Simulation summary

We ran rev-vdW-DF2 on H_Se point defect in suspended monolayer 1T-ZrSe2 (remark: depends on the cell's size; not checked against measurements) and found that its ΔHf(q = 0) vs H2 gas and solid Se is 1.78 eV.
When Cl substituting for Se in free-standing monolayer 2H-MoSe2 is calculated with rev-vdW-DF2 (remark: a lower bound, as the guest's own compounds aren't counted; not checked against measurements), the E_f (q = 0, Mo-rich, μ_Cl from Cl2 gas) is -0.17 eV and the E_f (q = 0, Se-rich, μ_Cl from Cl2 gas) is 0.76 eV.
When (Zr_WV_Se) pair in suspended monolayer 2H-WSe2 is calculated with r²SCAN+rVV10 (remark: a lower bound, as the guest's own compounds aren't counted; not checked against measurements), the E_form (neutral, W-rich, hcp Zr reservoir) is 0.70 eV and the E_form (neutral, Se-rich, hcp Zr reservoir) is -0.11 eV.
When Nb substituting for S in free-standing monolayer 2H-MoS2 is calculated with rev-vdW-DF2 (remark: not checked against measurements), the neutral defect formation energy referenced to bcc Nb and α-S is 4.25 eV.
When free-standing puckered SnS ML with Ge at one Sn site is calculated with rev-vdW-DF2 (remark: a lower bound, as the guest's own compounds aren't counted; not checked against measurements), the ΔEf, neutral charge state, Sn-rich, Ge supplied by diamond-cubic Ge is 0.40 eV and the ΔEf, neutral charge state, S-rich, Ge supplied by diamond-cubic Ge is -0.44 eV.
We ran HSE06 on Te substituting for S in free-standing monolayer 2H-WS2 (remark: not checked against measurements) and found that its formation energy of the neutral defect relative to solid Te and α-S is 1.28 eV.
When an adatom of N on free-standing monolayer InSe is calculated with rev-vdW-DF2 (remark: the same atoms are lower as another defect; not checked against measurements), the formation energy for charge state q = 0, with N2 gas as the source is 3.55 eV.
When F on N's site in free-standing monolayer h-BN is calculated with HSE06 (remark: depends on the cell's size; not checked against measurements), the formation energy when neutral (from F2 gas and N2 gas) is 2.18 eV.
We ran rev-vdW-DF2 on N substituting for Te in free-standing monolayer 2H-MoTe2 (remark: not checked against measurements) and found that its ΔHf(q = 0) vs N2 gas and solid Te is 0.69 eV.
When Ge_S point defect in suspended monolayer 1T-HfS2 is calculated with rev-vdW-DF2 (remark: not checked against measurements), the formation energy when neutral (from diamond-structure Ge and α-S) is 4.36 eV.
When OH on Se's site in free-standing monolayer PdSe2 (pentagonal) is calculated with HSE06 (remark: a hybrid suits the metal reservoir poorly; a lower bound, as the guest's own compounds aren't counted; not checked against measurements), the E_form (neutral), Se-rich, O from O2(g) and H from H2(g) is -0.10 eV and the E_form (neutral), Pd-rich, O from O2(g) and H from H2(g) is -0.75 eV.
When Te on Se's site in free-standing monolayer 1T-HfSe2 is calculated with r²SCAN+rVV10 (remark: not checked against measurements), the neutral-defect formation energy with μ_Te and μ_Se from solid Te and solid Se is 0.91 eV.
When the W adatom at the Se surface of suspended single-layer Janus 2H-WSSe is calculated with HSE06 (remark: the same atoms are lower as another defect; not checked against measurements), the uncharged-defect formation energy (μ_W from bulk bcc W) is 7.12 eV.
When Mo on Pt's site in free-standing monolayer 1T-PtSe2 is calculated with rev-vdW-DF2 (remark: not checked against measurements), the formation energy when neutral (from bcc Mo and fcc Pt) is 0.94 eV.
When Ge on Ga's site in free-standing monolayer GaS is calculated with r²SCAN+rVV10 (remark: a lower bound, as the guest's own compounds aren't counted; not checked against measurements), the ΔEf, neutral charge state, Ga-rich, Ge supplied by diamond-cubic Ge is 2.20 eV and the ΔEf, neutral charge state, S-rich, Ge supplied by diamond-cubic Ge is 0.74 eV.